First-principles data

Q: What does mBEEF give for TiTaW3 in Fmm2 (remark: doubtful: it includes the strain energy of another functional's geometry)?
A: The energy of formation is 0.0 eV/atom.